cuprite Cu₂O, magnesium at the copper position, 25% Mg
functional: HSE06
remark: doubtful
net spin magnetisation per cell: 0.037 Bohr magnetons
maximum site-projected spin moment: 0.003 Bohr magnetons

Ag1 C2 Fe1 O6 (#148), neutral oxygen-site vacancy, 30-atom cell
functional: PBE
remark: not the ground state
net spin magnetisation per cell: 13 Bohr magnetons
maximum site-projected spin moment: 3.464 Bohr magnetons